Crystal  System  Method  Remark  Adsorption energy of the reacted state relative to the gas-phase molecule (negative if exothermic) [eV]
Zr(NMe2)4 adsorbed on amorphous Al2O3 with 7.2 OH per nm²  coverage 0.45 per nm², reacted: ZrC8H25N4 (with H from the surface, on O)  HSE06-D3//r2SCAN+rVV10  not checked against measurements; one small patch, and a learned potential made the glass; the surface is metastable, as it has a lower form; other products may be lower  -2.75
GeCl4 adsorbate on a bare silicon (100) substrate, p(2×2) buckled-dimer surface  coverage 0.85 per nm², reacted: split into GeCl2 (on Si) and 2 × Cl (on Si), 2 Ge-Cl bonds opened  ωB97M-V//r2SCAN+rVV10  the same calculation in r2SCAN+rVV10 missed its lab check; other products may be lower  -5.38
TiCl4 on GaAs(110) with every top Ga capped by one OH and every top As capped by one H  coverage 0.74 per nm², reacted: split into TiOCl3 (with O from the surface, unbound) and Cl (on Ga), 1 Ti-Cl bond opened  ωB97M-V//r2SCAN+rVV10  not checked against measurements; the surface is metastable, as it has a lower form; other products may be lower  -1.93
atomic Cl adsorbed on amorphous SiO2 with 4.1 Si-CH3 per nm²  coverage 0.69 per nm², reacted: on 1 Si, CH3 came loose from the slab, and in the surface 1 Si-C bond opened  ωB97M-V//r2SCAN+rVV10  not checked against measurements; one small patch, and a learned potential made the glass; other products may be lower  -0.99
CF2 over fluorinated m-HfO2(001) (7.6 F_br per nm²)  coverage 0.95 per nm², reacted: split into CF (on Hf and O) and F (on Hf), 1 C-F bond opened  rev-vdW-DF2//r2SCAN+rVV10  not checked against measurements; one of several forms of this termination; the surface is metastable, as it has a lower form; other products may be lower  -2.58
HBr on a GaN(0001) slab with OH on three out of four top Ga atoms and H2O on the others  coverage 0.95 per nm², reacted: split into Br (unbound) and H (on O), 1 Br-H bond opened  r2SCAN+rVV10  not checked against measurements; the slab has an unscreened polarization field; the surface is metastable, as it has a lower form; other products may be lower  -1.08
Zr(NMe2)4 adsorbed on hydroxylated anatase TiO2(001), with 4.7 terminal OH per nm²  coverage 0.78 per nm², reacted: ZrC8H26N4 (with H2 from the surface, on O)  RPBE-D3//r2SCAN+rVV10  not checked against measurements; the real surface's reconstruction is left out; other products may be lower  -3.57
SiH3(NiPr2) on clean Ta-terminated θ-TaN(0001)  coverage 1.12 per nm², reacted: split into SiC6H16N (on Ta) and H (on Ta), 1 Si-H bond opened  r2SCAN+rVV10  this method missed its lab check; the surface is metastable, as it has a lower form; other products may be lower  -5.05
AlMe2Cl/Ge(100)-(2×1):Cl with one Cl on each dimer atom  coverage 0.78 per nm², reacted: split into AlCH3Cl2 (with Cl from the surface, on Cl) and CH3 (on Ge), 1 Al-C bond opened  ωB97M-V//r2SCAN+rVV10  not checked against measurements; counts from the monomer, though the vapour can be largely dimers; other products may be lower  -1.88
H2Se adsorbed on the clean Ru(0001) surface  coverage 0.99 per nm², reacted: split into Se (on Ru) and 2 × H (on Ru), 2 Se-H bonds opened  vdW-DF2  the same calculation in r2SCAN+rVV10 missed its lab check; other products may be lower  -3.11
PH3 adsorbed on bare TiN(111), ending in Ti  coverage 1.08 per nm², reacted: split into PH (on Ti) and 2 × H (on Ti), 2 P-H bonds opened  r2SCAN+rVV10  this method missed its lab check; the slab's magnetism is unchecked; the slab's magnetism is probably much exaggerated; other products may be lower  -5.24
tricarbonyl(1,3-cyclohexadiene)ruthenium adsorbed on Mo(110), with half a layer of O in threefold hollows (2×1)  coverage 0.89 per nm², reacted: split into RuC8H8O2 (on Mo and O) and CO (on Mo), 3 Ru-C bonds opened  r2SCAN+rVV10  not checked against measurements; other products may be lower  -2.03